{"formula": "HfO₂/SiO₂ (La-doped) on Si(001)", "case": "mean line of the regular O atoms inside the amorphous SiO2 on the channel's upper face in a stack", "xc": "HSE06 ΔSCF", "remark": "one small model of the interface", "binding energy of the oxygen 1s core level with respect to the top of the silicon valence band, calibrated on one measured line [eV]": 532.13}
{"formula": "CdF2(111)", "case": "reaction Cd* + F* + SiCl4(g) → CdCl* + SiFCl3(g) at a top Cd atom (originally bonded to 7 F), 1.50 nm² cell", "xc": "rev-vdW-DF2//r2SCAN+rVV10", "remark": "not checked against measurements", "ΔE_rxn for the ligand-uptake step [eV]": -1.21}
{"formula": "α-cristobalite SiO₂(101) slab with single (Q3) silanols at a coverage of 4.9 nm⁻²", "case": "C atom (in C13H17Hf; bonded to 3 H and C; one of 2 alike) of the adsorbed product of the step O-H* + Hf(MeCp)2Me(OMe) → O-Hf(MeCp)2Me* + MeOH, 0.61 nm⁻² coverage", "xc": "r2SCAN on r2SCAN+rVV10 geometries", "remark": "the product may have lower forms", "ground-state q_Bader(C) [e]": -0.01, "Bader charge on C in the core-hole state, including the charge of the hole [e]": -1.15, "adsorbate Bader electron gain in the core-hole state (overstates charge transfer)": 0.05, "initial-state ΔBE(C 1s) range across like atoms (max − min) [eV]": 0.35}
{"formula": "the reaction SiH2Br2* → SiHBr2* + H* on Si/Ti-terminated C54-TiSi2(131) (axes a < b < c)", "xc": "harmonic transition-state theory on RPBE//rev-vdW-DF2", "remark": "an adsorbate has partly split; the barrier may be too low, as DFT didn't follow the whole path; it probably has a faster way to split", "log10 of the forward rate constant in s⁻¹ at 200 °C": 9.8, "log10 of the forward rate constant in s⁻¹ at 300 °C": 10.4, "log10 of the forward rate constant in s⁻¹ at 400 °C": 10.9}
{"formula": "gaseous IrBr3", "xc": "PBE0-D3(BJ)", "remark": "a ground state's spin is unsure", "distance from the central Ir to the ligand Br atom [angstrom]": 2.311, "intrinsic atomic orbital (IAO) charge of the central Ir atom [e]": 0.62, "q(Ir) of the central atom from Bader analysis [e]": 0.69}
{"formula": "Si substitutional at the Se site of freestanding single-layer InSe", "xc": "HSE06", "remark": "not checked against measurements", "formation energy when neutral (from diamond-structure Si and solid Se) [eV]": 3.23}
{"formula": "amorphous Ga-Zn oxide (Ga:Zn = 5:1)", "case": "Ga atom (bonded to 4 O; 2.86 Å from the defect) at an O vacancy holding one H (charge -1; as H on metal; the missing O was bonded to 2 Ga and 1 Zn; nearest metals Ga at 1.2 Å, Ga at 1.8 Å, Zn at 2.5 Å, Ga at 3.3 Å and Ga at 3.3 Å)", "xc": "HSE06 on r2SCAN geometries", "remark": "such values missed their lab check; a learned potential made the glass; metals trap two of the electrons, and in HSE06 such forms are almost never as stable as charge +1", "quadrupole interaction constant C_Q of the ⁷¹Ga nucleus [MHz]": 29.3}
{"formula": "clean TiN(100)", "case": "reaction MoO2Cl* → MoO2* + Cl* (further dissociation; following MoO2Cl2 → MoO2Cl* + Cl*; the grafted Mo is bonded to one N and one Ti of the surface), A = 1.16 nm² per surface cell", "xc": "rev-vdW-DF2//r2SCAN+rVV10", "remark": "not checked against measurements; other bonds change too", "energy change of the reaction [eV]": 0.93}
{"formula": "gas-phase dissociative ionization e⁻ + Hf(OMe)3 → Hf(OMe)2⁺ + OCH3 + 2 e⁻", "xc": "B2GP-PLYP-D3(BJ)//ωB97X-D3(BJ)", "remark": "not checked against measurements", "thermochemical reaction threshold ΔE(0 K) [eV]": 11.03}
{"formula": "an isolated pair of neutral V and Ta atoms", "case": "lowest electronic state found, head-on collision, by centre-of-mass energy", "xc": "scalar-relativistic Hartree-Fock", "remark": "not checked against measurements", "r_min at 300 eV [angstrom]": 0.838, "r_min at 1000 eV [angstrom]": 0.623, "r_min at 3000 eV [angstrom]": 0.4475}
{"formula": "amorphous In-Zn oxide (In:Zn = 1:3)", "case": "O atom (neighbours Zn at 1.88 Å (which has 4 O), Zn at 2.04 Å (4 O), In at 2.24 Å (6 O), In at 2.25 Å (5 O); 2.37 Å from the defect) at interstitial H (charge 0; as H on metal; nearest metals Zn at 1.8 Å, Zn at 2.0 Å, In at 2.3 Å, In at 3.0 Å and Zn at 3.1 Å)", "xc": "r2SCAN", "remark": "a learned potential made the glass; the structure isn't a minimum in HSE06; this form is never the stable one in HSE06", "s-orbital spin population in the atom's PAW sphere [electrons]": 0.004, "on-site p spin magnetisation within the PAW radius [electrons]": 0.070}
{"formula": "one Cl-for-Al substitution 2.9 Å deep in NiAl(100) with Al termination", "xc": "BEEF-vdW on rescaled rev-vdW-DF2 geometries", "remark": "the same calculation in rev-vdW-DF2 missed its lab check on pure metals; the clean slab may be magnetic; run without spin, though it may be magnetic", "E_sub (Cl from HCl(g) − ½H₂(g), Al to Al(s)) [eV]": 4.26}
{"formula": "m-HfO₂ (011) slab in vacuum (P21/c, 8 cation layers)", "case": "H₂O uptake: 1 per 37 Å² per face", "xc": "r2SCAN+rVV10", "remark": "this method missed its lab check", "specific surface energy (mean of both faces, relative to the crystal and free H2O at 0 K) [J/m2]": 0.93, "adsorption energy per H₂O relative to the bare film (negative if favorable) [eV]": -2.460}
{"formula": "reaction Rh(hfac)(CO)2(g) + CH3CH(CH3)OH(g) → Rh(s) + 1/2 Hhfac(g) + CH3C(CH3)O(g) + CHF3(g) + 1/4 C2H4(g) + 3 CO(g)", "case": "Hhfac: hexafluoroacetylacetone (enol), hfac: hexafluoroacetylacetonate", "xc": "optB88-vdW//rev-vdW-DF2", "remark": "this method missed its lab check, putting depositions too far uphill", "electronic energy change of the reaction, ΔE [eV]": 2.34, "ΔG_rxn (200 °C, each gas at 1 bar) [eV]": -0.83, "ΔG_rxn (300 °C, each gas at 1 bar) [eV]": -1.43, "ΔG_rxn (400 °C, each gas at 1 bar) [eV]": -2.02}
{"formula": "layered Ruddlesden-Popper perovskite Sr₂ZrO₄", "case": "(001) thin film, 0% in-plane biaxial strain, P42/ncm, ideal Ruddlesden-Popper setting with a ≤ b", "xc": "PBEsol on r2SCAN+rVV10 geometries", "remark": "this method missed its lab check", "high-frequency dielectric constant along a": 4.22, "electronic dielectric constant ε∞ along b": 4.22, "electronic (ion-clamped) permittivity along c": 4.18}
{"formula": "1L-In₂S₃ (α-In₂Se₃ type)", "case": "ε_biaxial = +1%, optimised from a polar initial guess, 4-coordinated metal side down and 6-coordinated side up", "xc": "r2SCAN", "remark": "not checked against measurements", "VBM energy with the top-side vacuum level set to zero [eV]": -7.442, "CBM energy referenced to the top-surface vacuum level [eV]": -5.876}